Calculated properties

crystal & system & theory & remark & result \\
\hline
supported In_6 cluster on bare ZrN(100) & most stable structure located, not reacted with the substrate & r²SCAN+rVV10 & this method missed its lab check; the program warned about an electronic state & binding energy of one atom to the rest of the adsorbed cluster, relative to an isolated adatom (positive if bound) 0.28 eV \\
a 4-atom Au cluster on hydroxylated α-Al2O3(0001), with 15.3 bridging OH per nm² & lowest form found, unreacted with the surface & rev-vdW-DF2 & the same calculation in r2SCAN+rVV10 missed its lab check; may include a change of the surface itself & binding energy of one atom to the rest of the adsorbed cluster, relative to an isolated adatom (positive if bound) 2.24 eV \\
4-atom Sb cluster on CH3-terminated Si(111), with one CH3 per top-layer Si atom & most stable structure located, not reacted with the substrate & DFT-PBEsol & the same calculation in r2SCAN+rVV10 missed its lab check; may include a change of the surface itself & binding energy of one atom to the rest of the adsorbed cluster, relative to an isolated adatom (positive if bound) 4.30 eV \\
Co_4 on single-layer WS2 & most stable structure located, not reacted with the substrate & rev-vdW-DF2 & the same calculation in r2SCAN+rVV10 missed its lab check; rests on an intact structure that is metastable against reacting with the surface & binding energy of one atom to the rest of the adsorbed cluster, relative to an isolated adatom (positive if bound) 1.05 eV; fragmentation energy, N → 2 + 2 atoms, both fragments adsorbed 1.44 eV \\
Co_3 on θ-TaN(0001) terminated by 1 ML NH at the next N sites & most stable structure located, not reacted with the substrate & DFT-PBEsol & the same calculation in r2SCAN+rVV10 missed its lab check; rests on an intact structure that is metastable against reacting with the surface; an idealized termination & binding energy of one atom to the rest of the adsorbed cluster, relative to an isolated adatom (positive if bound) 3.05 eV \\
a 3-atom Cu cluster on β-Si3N4(10-10) with 4.5 NH2 and 4.5 NH per nm² & lowest form found, unreacted with the surface & DFT-PBEsol & the same calculation in r2SCAN+rVV10 missed its lab check; may include a change of the surface itself; an atom lies within the surface & binding energy of one atom to the rest of the adsorbed cluster, relative to an isolated adatom (positive if bound) 1.26 eV \\
a 3-atom Co cluster on monolayer WSe2 & lowest form found, unreacted with the surface & DFT-PBEsol & the same calculation in r2SCAN+rVV10 missed its lab check; an atom lies within the surface; rests on an intact structure that is metastable against reacting with the surface & binding energy of one atom to the rest of the adsorbed cluster, relative to an isolated adatom (positive if bound) 0.19 eV \\
Mg_3 cluster on the clean Ti-terminated TiN(111) surface & most stable structure located, not reacted with the substrate & r²SCAN+rVV10 & this method missed its lab check; the program warned about an electronic state; the slab's magnetism may be an artefact; a cluster changed between flat and heaped in this method; the heaped form may be barely stable, or a saddle & binding energy of one atom to the rest of the adsorbed cluster, relative to an isolated adatom (positive if bound) 0.15 eV \\
Nb_3 on single-layer MoS2 & most stable structure located, not reacted with the substrate & DFT-PBEsol & the same calculation in r2SCAN+rVV10 missed its lab check; rests on an intact structure that is metastable against reacting with the surface; the program warned about an electronic state & binding energy of one atom to the rest of the adsorbed cluster, relative to an isolated adatom (positive if bound) 3.07 eV; binding energy per atom relative to free atoms (positive = bound) 5.09 eV \\
Bi5 cluster on W(110) & most stable structure located, not reacted with the substrate & DFT-PBEsol & the same calculation in r2SCAN+rVV10 missed its lab check; a larger cell may hold a lower, longer shape & binding energy of one atom to the rest of the adsorbed cluster, relative to an isolated adatom (positive if bound) 0.09 eV \\
Cu_4 on the (101) face of α-cristobalite SiO2, single silanol number 4.9 OH/nm² & most stable structure located, not reacted with the substrate & rev-vdW-DF2 & the same calculation in r2SCAN+rVV10 missed its lab check; may include a change of the surface itself; the flat form isn't level & binding energy of one atom to the rest of the adsorbed cluster, relative to an isolated adatom (positive if bound) 2.11 eV \\
4-atom Rh cluster on bare β-Mo2N(001) & most stable structure located, not reacted with the substrate & DFT-PBEsol & the same calculation in r2SCAN+rVV10 missed its lab check; rests on an intact structure that is metastable against reacting with the surface & binding energy of one atom to the rest of the adsorbed cluster, relative to an isolated adatom (positive if bound) 0.42 eV; fragmentation energy, N → 2 + 2 atoms, both fragments adsorbed 1.41 eV \\
Ta6 cluster on Ru(0001) & most stable structure located, not reacted with the substrate & r²SCAN+rVV10 & this method missed its lab check; a larger cell may hold a lower, longer shape; the program warned about an electronic state & binding energy of one atom to the rest of the adsorbed cluster, relative to an isolated adatom (positive if bound) -0.15 eV \\
a 6-atom W cluster on bare α-MoO3(010) & lowest form found, unreacted with the surface & r²SCAN+rVV10 & this method missed its lab check; an atom lies within the surface; may include a change of the surface itself; includes the cost of raising sunken adatoms to the surface; rests on an intact structure that is metastable against reacting with the surface & binding energy of one atom to the rest of the adsorbed cluster, relative to an isolated adatom (positive if bound) -1.68 eV \\
a 4-atom Cu cluster on bare InP(110) & lowest form found, unreacted with the surface & r²SCAN+rVV10 & this method missed its lab check; an atom lies within the surface; may include a change of the surface itself; includes the cost of raising sunken adatoms to the surface; rests on an intact structure that is metastable against reacting with the surface & binding energy of one atom to the rest of the adsorbed cluster, relative to an isolated adatom (positive if bound) 0.91 eV \\
supported Ta_6 cluster on bare TiC(100) & most stable structure located, not reacted with the substrate & r²SCAN+rVV10 & this method missed its lab check; a larger cell may hold a lower, longer shape; rests on an intact structure that is metastable against reacting with the surface; the program warned about an electronic state & binding energy of one atom to the rest of the adsorbed cluster, relative to an isolated adatom (positive if bound) 1.94 eV; fragmentation energy, N → 3 + 3 atoms, both fragments adsorbed 2.87 eV \\